Calculated properties

Mg8CuZn4 (I4/m) / r²SCAN / mean Bader charge (Mg) 0.73 e / mean Bader charge (Cu) -0.28 e / mean Bader charge (Zn) -1.38 e
TbCoGa5 (P4/mmm) / r²SCAN / mean Bader charge (Tb) 1.34 e / mean Bader charge (Co) -0.56 e / mean Bader charge (Ga) -0.15 e
Zr2MnRu (P4/mmm) / r²SCAN / mean Bader charge (Zr) 1.25 e / mean Bader charge (Mn) -0.69 e / mean Bader charge (Ru) -1.81 e
cubic Na3PS4 / r²SCAN / mean Bader charge (Na) 0.87 e / mean Bader charge (P) 1.46 e / mean Bader charge (S) -1.02 e
Ra2FePuO6 (Fm-3m) / r2SCAN+U / mean Bader charge (Ra) 1.62 e / mean Bader charge (Fe) 1.93 e / mean Bader charge (Pu) 2.50 e / mean Bader charge (O) -1.28 e
CaSeO4·2H2O (C2/c) / r2SCAN+rVV10 / mean Bader charge (Ca) 1.68 e / mean Bader charge (H) 0.63 e / mean Bader charge (Se) 2.98 e / mean Bader charge (O) -1.20 e
MnZn3 (P63/mmc) / r²SCAN / mean Bader charge (Mn) 0.47 e / mean Bader charge (Zn) -0.16 e
Hf4MnCuP2 (Pm) / r²SCAN / mean Bader charge (Hf) 1.42 e / mean Bader charge (Mn) -0.98 e / mean Bader charge (Cu) -1.20 e / mean Bader charge (P) -1.75 e
orthorhombic PbBi2Nb2O9 / r²SCAN / mean Bader charge (Pb) 1.45 e / mean Bader charge (Bi) 1.98 e / mean Bader charge (Nb) 2.85 e / mean Bader charge (O) -1.24 e
LiUVO6 (P-1) / r²SCAN / mean Bader charge (Li) 0.92 e / mean Bader charge (U) 3.09 e / mean Bader charge (V) 2.28 e / mean Bader charge (O) -1.05 e
Ni2ZnGe2 (P-3m1) / r²SCAN / mean Bader charge (Ni) -0.27 e / mean Bader charge (Zn) 0.38 e / mean Bader charge (Ge) 0.08 e
Mg3RhIr2Ga3 (P-62m) / r²SCAN / mean Bader charge (Mg) 1.61 e / mean Bader charge (Rh) -1.25 e / mean Bader charge (Ir) -1.98 e / mean Bader charge (Ga) 0.13 e